{"compound": "Cs2F6NiTl", "space_group": "Fm-3m, No. 225", "method": "r2SCAN meta-GGA", "magnetization M [Bohr magnetons per atom]": 0.1}